Ga$_5$MoSc$_2$ [#107] by HSE03 -> density of states within about 0.2 eV of the Fermi level 0.373 states/eV per atom
YbPdZn, (001) film, about 8 Å thick, with Ce for the outermost Yb by TM (remark: doubtful) -> density of states within about 0.2 eV of the Fermi level 0.819 states/eV per atom
Ti$_3$ZrN$_4$(100) surface [#139], t$_{film}$ = 8.6 Å by PBEsol -> density of states within about 0.2 eV of the Fermi level 0.490 states/eV per atom
B2 HfRu [Pm-3m] by PBEsol -> density of states within about 0.2 eV of the Fermi level 0.230 states/eV per atom, mean Fermi velocity 7.219 10⁵ m/s
CuMn$_4$O$_8$(100) surface [#12], t$_{film}$ = 11.3 Å by PBEsol -> density of states within about 0.2 eV of the Fermi level 0.322 states/eV per atom, spin polarisation near the Fermi level -51.83 %, largest spin moment on one atom 3.324 μB
Y3CBi [P63/mmc] by PBEsol -> density of states within about 0.2 eV of the Fermi level 1.049 states/eV per atom, shear modulus (Hill average) 21.74 GPa, Young's modulus (Hill average) 57.61 GPa, elastic constant C11 121.8 GPa, elastic constant C12 40.01 GPa, elastic constant C13 16.45 GPa
Cs2TlMnCl6 [Fm-3m] by PBEsol -> density of states within about 0.2 eV of the Fermi level 0.228 states/eV per atom, spin polarisation near the Fermi level 100 %, shear modulus (Hill average) 9.37 GPa, Young's modulus (Hill average) 24.89 GPa, elastic constant C11 44.62 GPa, elastic constant C12 14.01 GPa
Hf2Au8Zn [Immm], (001) surface, 12.7 Å film by HSE06 -> density of states within about 0.2 eV of the Fermi level 0.322 states/eV per atom
SnVTi$_2$(110) surface [#123], t$_{film}$ = 7.0 Å by HSE06 -> density of states within about 0.2 eV of the Fermi level 0.721 states/eV per atom
Al$_2$VHf$_3$C$_2$ [#156] by PBEsol -> density of states within about 0.2 eV of the Fermi level 0.457 states/eV per atom
Ga$_2$Cu$_2$LaMg(11$\bar{2}$0) surface [#164], t$_{film}$ = 8.5 Å by LDA -> density of states within about 0.2 eV of the Fermi level 0.758 states/eV per atom
Ni$_3$Pt$_2$B$_2$(110) surface [#12], t$_{film}$ = 8.4 Å by HSE06 -> density of states within about 0.2 eV of the Fermi level 0.345 states/eV per atom
HfRh2Al5 [I4/mmm], (100) surface, 8.1 Å film by HSE06 -> density of states within about 0.2 eV of the Fermi level 0.437 states/eV per atom
MoYRa$_2$O$_6$(110) surface [#225], t$_{film}$ = 6.0 Å by r2SCAN -> density of states within about 0.2 eV of the Fermi level 0.580 states/eV per atom
GaPtMg$_2$Sr [#107] by HISS+SOC -> density of states within about 0.2 eV of the Fermi level 0.422 states/eV per atom
Ag$_5$Pt [#123] by rev-vdW-DF2 -> density of states within about 0.2 eV of the Fermi level 0.347 states/eV per atom
Pd$_2$B(010) surface [#58], t$_{film}$ = 7.6 Å by HSE06 (remark: doubtful) -> density of states within about 0.2 eV of the Fermi level 0.222 states/eV per atom
Ir$_3$Nb$_2$Mg(110) surface [#123], t$_{film}$ = 4.1 Å by optB88-vdW (remark: doubtful) -> density of states within about 0.2 eV of the Fermi level 0.715 states/eV per atom
ZnCa(11$\bar{2}$0) surface [#166], t$_{film}$ = 4.3 Å by HSE06 -> density of states within about 0.2 eV of the Fermi level 0.707 states/eV per atom
Cu$_2$CaBaSi$_2$(11$\bar{2}$0) surface [#164], t$_{film}$ = 4.1 Å by AM05 -> density of states within about 0.2 eV of the Fermi level 1.264 states/eV per atom
SnAu$_3$In(001) surface [#59], t$_{film}$ = 9.8 Å by GAM -> density of states within about 0.2 eV of the Fermi level 0.332 states/eV per atom
Hf3TiP4, (11-20) film, about 7 Å thick, with Sb for the outermost P by r2SCAN -> density of states within about 0.2 eV of the Fermi level 0.603 states/eV per atom
Cu$_4$Ni$_4$Pd(110) surface [#139], t$_{film}$ = 10.7 Å by LDA -> density of states within about 0.2 eV of the Fermi level 1.471 states/eV per atom, spin polarisation near the Fermi level -53.80 %, largest spin moment on one atom 0.503 μB
CaSr$_6$Ba$_2$(110) surface [#12], t$_{film}$ = 10.8 Å by WC -> density of states within about 0.2 eV of the Fermi level 1.546 states/eV per atom